First-principles data

crystal	symmetry	system	functional	remark	result
atomic H adsorbed on Ru(0001) precovered with 1.3 cod per nm²	-	1.59 nm² cell, cod: 1,5-cyclooctadiene	rev-vdW-DF2	-	net Bader charge on the adsorbate -0.27 e; work function change on adsorption -0.01 eV; highest harmonic wavenumber of the adsorbate 1091 cm-1
additional Cl atom in a-Ir<sub>45</sub>Ta<sub>55</sub>	-	mean over cells, most stable site half filled in equilibrium with ideal Cl2 gas	RPBE on rescaled r²SCAN geometries	not checked against measurements; the glass itself settled at a site, which makes this unsure; a most stable site has a host atom moved to another place, and a lower one may have been missed; a site's energy may be too low, if the glass itself settled; a learned potential made the glass	log10 of the gas pressure in bar (25 °C) 50.0; log10 of the gas pressure in bar (100 °C) 41.9; log10 of the gas pressure in bar (400 °C) 27.3
CH<sub>3</sub>C(CH<sub>3</sub>)NCH(ads) → CH<sub>3</sub>C(CH<sub>2</sub>)NCH(ads) + H(ads) on NiSi(010) (Ni/Si termination, b < a < c)	-	-	RPBE//rev-vdW-DF2	-	activation barrier from the adsorbed reactant 0.70 eV
C (carbon)	No. 227	S–vacancy complex (S<sub>C</sub>–V<sub>C</sub>), net spin 0 μB at charge 0 and 1 μB at charge -1	HISS	such values missed their lab check	vertical emission energy if radiative (electron capture at charge 0) 1.63 eV; vertical photoionization energy (electron release from charge -1) 2.09 eV; vertical emission energy if radiative (hole capture at charge -1) 3.92 eV; vertical photoionization energy (hole release from charge 0) 4.39 eV
O interstitial near where Al<sub>2</sub>SiO<sub>5</sub> meets the (0001) face of GaN	-	0.4 Å into the amorphous Al2SiO5 from interface 2, the N face, (000-1), of GaN against Al2SiO5, bonded to 1 H + 1 N at charge 0, bonded to 2 Al at charge -2	TASK	one site in one model; includes a wider rearrangement of the stack; the defect moves or rebonds away from this site; the same calculation in HSE06 missed its lab check	effective correlation energy U (charge -1) 0.02 eV
AbC BaC-stacked antiparallel heterobilayer of MgBr<sub>2</sub> on HfSe<sub>2</sub>	-	sites lettered from the bottom, anions in capitals, strained to a common lattice	r²SCAN+rVV10	not checked against measurements	energy relative to AbC AcB stacking 6.46 meV per unit cell; interlayer spacing between the facing atomic planes 3.305 Å; electrostatic potential step (vacuum above minus below) 74.1 mV; interlayer shear mode of rigid layers 12.1 cm-1; interlayer breathing mode of rigid layers 28.4 cm-1; electron transfer from the lower layer to the upper -1.69 ×10¹² cm⁻²
Ni(iPr-amd)2 adsorbed on Al-terminated Ni2Al3(10-11)	-	iPr-amd: N,N'-diisopropylacetamidinate	optB88-vdW//rev-vdW-DF2	the same calculation in rev-vdW-DF2 missed its lab check; some starts fell apart, so it may be short-lived	adsorption energy (negative if bound) -5.40 eV; formation energy (against Ni(s), CH4(g), NH3(g) and H2(g)) 9.28 eV
fluorinated anatase TiO2(101), with 5.2 terminal F and 5.2 bridging F per nm²	-	etch step *TiF2 + *O + HF(g) + H2O(g) → *TiF2-F + *O-H + H2O(g), where F is shared with Ti (HF splitting its H-F bond over TiF2 and O, with H2O as the proton's relay), 1.16 nm² cell	HSE06-D3(BJ)//r²SCAN+rVV10	not checked against measurements; a higher saddle may lie on the way; the saddle covers only a later part of the step	activation barrier (from the adsorbed state) 0.76 eV; transition-state energy (relative to the separated reactants) 0.09 eV; overall barrier (largest rise from any state to a later one, desorption included) 1.42 eV
a Ga vacancy near the interface of pseudomorphic In0.5Ga0.5As on InP(001)	-	2.3 Å into the In0.5Ga0.5As from interface 1, at a site bonded to 4 As	HSE06 hybrid DFT	one site in one model; the defect moves or rebonds away from this site	net spin moment (charge state +2) 1 μB; shortest distance across the vacancy, As-As (charge state +2) 2.46 Å; largest Hirshfeld spin of one atom, on In (charge state +2) 0.22 μB
hydroxylated monoclinic ZrO2(-111), with 4.5 bridging OH per nm²	-	reaction O-Ti(OiPr)3* + H2O → O-Ti(OH)(OiPr)2* + iPrOH (co-reactant's ligand exchange; following O-H* + Ti(OiPr)4 → O-Ti(OiPr)3* + iPrOH; the grafted Ti is bonded to two O of the surface), 1.33 nm² cell	r²SCAN+rVV10	-	H-O distance at the transition state (a bond that the reaction forms) 1.10 Å; Ti-O distance at the transition state (a bond that the reaction forms) 2.25 Å; O-H distance at the transition state (a bond that the reaction breaks) 1.38 Å; Ti-O distance at the transition state (a bond that the reaction breaks) 2.07 Å; lower bound on the transition state's imaginary frequency 463 cm-1
α-cristobalite SiO2(101) with 4.9 single silanols per nm²	-	band of the O-H stretch of OH bonded to Hf (one mode per cell) at the reacting site after the step Hf-O-H* + TiCl4 → Hf-O-TiCl3* + HCl (earlier: HfCl4 binds at O-H and loses Cl as HCl, then H2O replaces the grafted group's Cl with OH, releasing HCl (three times)), 1.6 nm² cell	rev-vdW-DF2	such values missed their lab check in r2SCAN+rVV10; the product may have lower forms	harmonic wavenumber 3735 cm-1
bare MgO(100)	-	ordered monolayer of the thiol C18H38S (R-SH → RS* + H*, R = octadecyl, H* on a surface anion), 3.79 molecules per nm², 1 per cell	optB88-vdW on rev-vdW-DF2 geometries	not checked against measurements; protons moved, so the layer isn't quite the equation's product	reaction energy per molecule (from the uncoated surface and the gas, negative if favourable) -2.63 eV